DFT results

Q: What does DFT-r2SCAN give for tetragonal InSn$_{4}$S$_{5}$ (I4/m)?
A: The average volume per atom is 24 Å³/atom.

Task: estimate the DFT-r2SCAN result for ScHfFeIr (F-43m).
Answer: wavelength of the dip in R(λ) 660 nm and reflectivity at the dip 46 %

Task: estimate the DFT-r2SCAN result for orthorhombic CaNiNb$_{2}$N$_{4}$ (Cmcm).
Answer: N(E$_{F}$) 0.31 per eV per atom

Task: estimate the r²SCAN+rVV10 result for orthorhombic SnS (Cmcm) (remark: elastically unstable).
Answer: elastic modulus c$_{11}$ 57.7 GPa, elastic modulus c$_{12}$ 4.7 GPa, elastic modulus c$_{13}$ 11.5 GPa, elastic modulus c$_{22}$ 22.7 GPa, elastic modulus c$_{23}$ 3.8 GPa and elastic modulus c$_{33}$ 67.8 GPa

Task: estimate the DFT-HSE06 result for rhombohedral CrVSe$_{3}$ (R$\bar{3}$).
Answer: calculated minimum direct energy gap 0.56 eV

Q: What does DFT-r2SCAN give for monoclinic La$_{3}$Ir$_{3}$Si (C2/m)?
A: The reflectance at 450 nm is 53 %, the reflectance at 550 nm is 52 %, the reflectance at 633 nm is 53 % and the reflectance at 650 nm is 53 %.

Task: estimate the r²SCAN+U+rVV10 result for Mn3PtO8 (R-3m).
Answer: magnitude of the spin contribution to the manganese magnetic moment in the presence of SOC 2.75 μB and net μ$_{spin}$ (SOC) 9.00 μB per formula unit

Q: What does DFT-r2SCAN give for orthorhombic V$_{5}$WAl$_{2}$ (Pbam)?
A: The enthalpy of formation is -0.2 eV atom⁻¹.

Q: What does DFT-r2SCAN give for Kurrol's salt KPO$_{3}$?
A: The conduction-band effective mass at 8° from the a axis is 0.59 mₑ and the electron mass transverse to that direction is 0.54 mₑ.

Task: estimate the r²SCAN shifted to the HSE06 gap result for rhombohedral LiPuS$_{2}$ (R$\bar{3}$m).
Answer: static refractive index n(0) 2.49, ε$_{∞}$ 6.22, real part of the complex refractive index at 589 nm 3.01, optical anisotropy Δn in the long-wavelength limit 0.354, birefringence at 589 nm 0.799 and lowest photon energy with direct absorption coefficient α$_{dir}$ ≥ 1 μm⁻¹ 2.13 eV

Q: What does DFT-r2SCAN give for Ta4BC2 (Cmcm)?
A: The ħω_p (intraband, unscreened) is 3.43 eV, the lowest of the three principal unscreened plasma energies is 3.01 eV, the energy of the lowest-lying plasmon is 23.21 eV, the plasmonic figure of merit −ε′/ε″ at 633 nm is 0.06, the solar absorptance at zero transmittance is 43 % and the visible light transmittance of a 10 nm film is 22 %.

Q: What does DFT-HSE06 give for (CH3NH3)2NaRuBr6 (C2/m)?
A: The size of the largest magnetic moment inside any ruthenium atomic sphere is 0.82 μB.